DFT results

Within r2SCAN, a (100)-oriented surface of MgBaGe in P4/nmm (MgBaGe termination above MgBaGe) is found to have a tensile surface stress τ averaged over in-plane directions of 0.3 N/m.
Within r2SCAN, a (100)-oriented surface of In2CuCa in Cmcm (In2CuCa termination above In2CuCa) is found to have a tensile surface stress τ averaged over in-plane directions of 0.9 N/m.